DFT results

1. CuMgO2 in Cm: rev-vdW-DF2 mean distance from the Cu site to its 3 nearest neighbours 1.991 Å